DFT results

| crystal | case | functional | remark | Fermi level above the amorphous Al2O3 VBM at which charge states +4 and +2 have equal formation energy [eV] |
|---|---|---|---|---|
| V_O with 2 added H near the a-Al2O3/a-SiO2 interface | z = 2.6 Å into amorphous Al2O3, with z = 0 at interface 1 | HISS | one site in one model; the passivant doesn't stay bonded at the defect; includes a wider rearrangement of the stack; an unsure charge correction; the same calculation in HSE06 missed its lab check | 2.48 |